DFT results

With r2SCAN, we obtain for a Hf dopant on an Ir site in IrAl₃ [P6₃/mmc, #194] (5.56% Hf-doped) a DOS within ~0.4 eV of EF of 0.166 states/eV per atom. Calculations on a neutral As vacancy (next to 3 Al and 1 In) in InAl₂As₃ [Cmc2₁, #36] (36-atom supercell) with r2SCAN yield a net spin magnetization integrated over the cell of 1 Bohr magnetons and a highest spin moment of any atom of 0.103 Bohr magnetons. With r²SCAN+rVV10+SOC, we obtain for a neutral O self-interstitial in CdZn₅O₆ [C2/m, #12] (24-atom supercell) a calculated largest eigenvalue gap in the neighborhood of the Fermi level of 1.107 eV and a calculated HOMO-LUMO energy gap ΔEHL of 1.107 eV. Calculations on the (112̄0) surface plane of BaSr₂Mg₂In₂ [R3̄m, #166] (thickness t = 13.0 Å) with AM05 yield a workfunction of 2.19 eV. With v2-sregTM, we obtain for Nb₃Au [P4/mmm, #123] a DOS within ~0.2 eV of EF of 0.957 states/eV per atom and an average Fermi velocity of 3.654 10⁵ m/s. Calculations on an As dopant on a Si site in cubic trivanadium silicide (1/8 substitution) with r2SCAN yield a DOS within ~0.4 eV of EF of 1.149 states/eV per atom. Calculations on the (112̄0) surface plane of 6R-calcium disilicide [R3̄m, #166] (thickness t = 7.7 Å) with r2SCAN yield a surface formation energy of 0.99 J/m^2. With r2SCAN, we obtain for CdHg2S3 [Cc] a heat of formation of -0.39 eV/atom. Calculations on the (100) surface plane of YInGaN₃ [P2₁, #4] (thickness t = 10.6 Å) with PBEsol yield an electron affinity (EA) of 4.50 eV. With WC, we obtain for a neutral Sc vacancy (8-fold site) in Sc₃HfCo₄ [Pmmm, #47] (32-atom supercell) a DOS within ~0.4 eV of EF of 0.661 states/eV per atom, a spin polarization P close to the Fermi level of 5.59 %, a net spin magnetization integrated over the cell of 2.516 Bohr magnetons and a highest spin moment of any atom of 0.341 Bohr magnetons. With r2SCAN, we obtain for a neutral Zn vacancy in Ba₃Mg₄Zn₄ [I4̄2m, #121] (33-atom supercell) an avg. 1NN radial relaxation around the defect (+ outward, − inward) of 0.121 angstrom and a greatest distance moved by any host atom of 0.585 angstrom. Calculations on Cs2Hg3I8 [P1] with PBEsol yield an a-axis lattice constant of 7.342 angstrom, a unit cell dimension b of 7.697 angstrom and a cell length c of 11.53 angstrom. With PBEsol, we obtain for Au₇CuIn₂Sb₂ [C2/m, #12] a DOS within ~0.4 eV of EF of 0.382 states/eV per atom. With HSE06, we obtain for GaAl4N5 [I-4] a heat of formation of -1.35 eV/atom. With PBEsol, we obtain for the (112̄0) surface plane of CsCoF₃ [P6₃/mmc, #194] (thickness t = 6.2 Å) a DOS within ~0.2 eV of EF of 0.977 states/eV per atom, a spin polarization P close to the Fermi level of -100 % and a highest spin moment of any atom of 2.566 Bohr magnetons. Calculations on Nb₂Ru₆B [Fm3̄m, #225] with HSE06 yield a DOS within ~0.2 eV of EF of 0.258 states/eV per atom. With EAM (force field), we obtain for the (100) surface of AgAl [P4/nmm] (7.1 Å film) a surface formation energy of 1.07 J/m^2. With PBEsol, we obtain for ScRhCu2 [I4/mmm] a stiffness matrix element C13 of 115.3 GPa, a stiffness matrix element C33 of 208.7 GPa, a stiffness matrix element C44 of 88.16 GPa, a Poisson's ratio from the Hill-averaged bulk and shear moduli of 0.313, a longitudinal wave velocity of the polycrystalline aggregate of 5.372 km s⁻¹ and an isotropic aggregate VS of 2.805 km s⁻¹. With PET-OMat-S (machine-learned potential), we obtain for a B dopant on a C site in Hf₄GeC₂P [P6̄m2, #187] (1/8 substitution) a substitution energy of 0.91 eV. With r2SCAN, we obtain for a N dopant on an O site (next to 4 La) in La₂Mo₂O₇ [I4₁/amd, #141] (1/28 substitution) a DOS within ~0.4 eV of EF of 0.262 states/eV per atom, a spin polarization P close to the Fermi level of 99.92 %, a net spin magnetization integrated over the cell of 15 Bohr magnetons and a highest spin moment of any atom of 1.272 Bohr magnetons. Calculations on the (001) surface plane of Hf₂Zr₂N₃ [C2/m, #12] (thickness t = 10.8 Å) with HSE12s+SOC yield a workfunction of 3.49 eV. With r2SCAN, we obtain for MgTiFe₄ [F4̄3m, #216] (remark: doubtful) an a-axis lattice constant of 6.888 angstrom. With HSE06, we obtain for the (101̄0) surface plane of InN (indium(III) nitride) (thickness t = 12.3 Å) an electron affinity (EA) of 4.81 eV. As measured, InN (P63mc) has an electron affinity of 5.8 eV (approximate value). Calculations on the (010) surface plane of SnGeSeTe [R3m, #160] (thickness t = 6.3 Å) with AM05 yield an electron affinity (EA) of 4.01 eV.